Calculated properties

Calculations on the (110) surface of VNbO4 in I41md, No. 109 (4.7 Å thick film) with r2SCAN+rVV10 (remark: doubtful: it includes the strain energy of another functional's geometry) yield an E_surf of 1.3 J/m^2. Calculations on the (010) surface of Na5LiC6 in Imm2, No. 44 (18.2 Å thick film) with DFT-PBEsol yield an E_surf of 0.4 J/m^2. Calculations on ordered Cd0.25Mg0.75S0.75Se0.25 in R3m, No. 160 with r2SCAN+rVV10 yield a formation energy from the elements of -1.4 eV/atom. Calculations on YCo2B2 in I4/mmm with DFT-PBEsol yield a theoretical Eg of 0.0 eV. With PBE+D3(BJ), we obtain for a sheet of Bi2SSeTe in R3m (2 layers) a mean distance to the closest neighbouring atom of 2.895 Å, a thickness between the outermost atoms of 16.73 Å and a mean interlayer spacing ⟨d⟩ of 9.568 Å. Calculations on the (11-20) surface of YNaOS in P3m1, No. 156 (6.4 Å thick film) with DFT-PBEsol yield an E_surf of 0.5 J/m^2. With r2SCAN+rVV10, we obtain for a 2D slab of C in R-3m, No. 166 (1-layer) a cleaving energy of 0.3 J/m^2. Calculations on a 2D slab of ordered YCI0.5Br0.5 with DFT-r2SCAN (remark: doubtful: it includes the strain energy of another functional's geometry) yield an alloy formation energy referenced to the corresponding YCI and YCBr sheets of -0.291 meV atom⁻¹. Calculations on the (100) surface of D022 VNi3 in I4/mmm (5.3 Å film) with DFT-PBE yield an E_surf of 2.7 J/m^2. With PET-OMat-S (machine-learned potential), we obtain for Mg4SiGe in R-3m a mean atomic volume of 22 Å³ per atom. With DFT-PBE, we obtain for the (0001) surface of rhombohedral Sb in R-3m (14.7 Å film) an average DOS within approximately ±0.2 eV of the Fermi level of 0.117 states/eV per atom. Calculations on a 2D slab of NbSSe in P63mc, No. 186 (2-layer slab) with rev-vdW-DF2 yield a cleaving energy of 0.5 J/m^2.